DFT results

dried a-SiO₂ with strained, exposed Si sites and 1.4 free OH/nm², reaction O-H* + Ru(tmm)(CO)3 → O-Ru(CO)3(tmm·H)* (Ru(tmm)(CO)3 = tricarbonyl(trimethylenemethane)ruthenium) at a full inhibitor layer of aniline (bound by aniline → C6H6N* + H*; 1.4 per nm²), less one molecule per cell,, cell footprint 1.45 nm² by r2SCAN+rVV10 (remark: one patch of a glass that a learned potential made; the slab has a lower form) -> Bader charge of the reacting O atom at the transition state -1.48 e, Bader charge of the reacting H atom at the transition state 0.60 e, Bader charge of the reacting Ru atom at the transition state 0.94 e, Bader charge of the reacting C atom at the transition state -0.18 e